First-principles data

[LDA+SOC] HfTa2C3 [Immm, No. 71], under biaxial strain of -0.5% in the (001) plane: density of states within about 0.2 eV of the Fermi energy = 0.276 states/eV per atom
[AM05] KCd4La [F-43m, No. 216]: density of states within about 0.2 eV of the Fermi energy = 0.738 states/eV per atom
[PBEsol] MnFe2Co2 [Fmmm] (remark: doubtful): density of states within about 0.2 eV of the Fermi energy = 1.272 states/eV per atom
[LDA] molybdenum mononitride [P6_3/mmc, No. 194], under uniaxial strain of +2.4% in the [0001] direction (remark: doubtful: the average over energy may be far from the value at the Fermi level itself, and can even change the other way): density of states within about 0.2 eV of the Fermi energy = 0.411 states/eV per atom
[revPBE] Mo3CrN4 [P2/m, No. 10], under biaxial strain of +3% in the (001) plane (remark: doubtful): density of states within about 0.2 eV of the Fermi energy = 0.551 states/eV per atom
[PBE] PtHgPb [Imma, No. 74]: density of states within about 0.2 eV of the Fermi energy = 0.410 states/eV per atom
[r²SCAN+rVV10] tantalum mononitride [P-62m, No. 189], under biaxial strain of +1.5% in the (10-10) plane: density of states within about 0.2 eV of the Fermi energy = 0.090 states/eV per atom
[revPBE] PbHg2SSe2 [P-3m1, No. 164]: density of states within about 0.2 eV of the Fermi energy = 0.167 states/eV per atom